Simulation summary

Calculations on a surface Ru atom (bonded to 6 Al and 4 Ru, and to Cl of the adsorbate; level with the adsorbate-free surface's top heavy atom; one of 2 alike) beside reacted HfCl4 (split into Cl3Hf (on Al and Ru) and Cl (on Al and Ru)) on clean RuAl(110) (surface coverage 1.00 nm⁻²) with RPBE ΔSCF on r2SCAN+rVV10 geometries (remark: its lab check passed, but had no case like this; other products may be lower) yield a Ru 3d5/2 CLS relative to the substrate component of -0.04 eV.